With r2SCAN+rVV10, we obtain for a bilayer of WSSe (S-W-Se from the bottom) on MoSSe (Se-Mo-S from the bottom) in AbA CaC stacking (sites lettered from the bottom, anions in capitals, strained to a common lattice) (remark: not checked against measurements) a relative stacking energy (AbA BcB set to zero) of -1.13 meV per unit cell, an interlayer distance between facing atomic planes of 3.083 Å, an electrostatic potential difference (vacuum above minus vacuum below) of 75.3 mV, an interlayer shear mode (SM) frequency for rigid layers of 17.5 cm⁻¹, an interlayer breathing mode frequency in the rigid-layer approximation of 29.8 cm⁻¹ and an areal density of electrons transferred from the bottom to the top layer of -3.10 ×10¹² cm⁻².